[r2SCAN+rVV10] (0001)-oriented wurtzite ZnO with a hydroxyl-terminated surface carrying 5.6 bridged OH groups/nm², reaction O-[C3H9Si]* + MoO2Cl2 → O-MoOCl2(O[C3H9Si])* at a full inhibitor layer of (dimethylamino)trimethylsilane (bound by SiMe3(NMe2) + H* → SiC3H9* + C2H7N; 2.8 per nm²), less one molecule per cell,, 1.44 nm² cell (remark: an unconfirmed saddle; other bonds change too; the polar slab has an unscreened field): shorter forming-or-breaking Si-O distance at the TS = 1.87 Å, longer of the two reacting Si-O distances at the TS = 2.06 Å, transition-state Mo–O distance (reacting atoms) = 1.87 Å
[r2SCAN+rVV10] W (110), bare, reaction Si(OH)(OtBu)3 → Si(OH)(OtBu)2* + OtBu* (Si(OH)(OtBu)3 = tris(tert-butoxy)(hydroxy)silane) at a full inhibitor layer of aniline (bound by aniline → C6H6N* + ½ H2; 2.7 per nm²), less one molecule per cell,, 1.48 nm² cell: transition-state Si–O distance (reacting atoms) = 2.38 Å, transition-state Si–W distance (reacting atoms) = 2.71 Å, transition-state O–W distance (reacting atoms) = 2.03 Å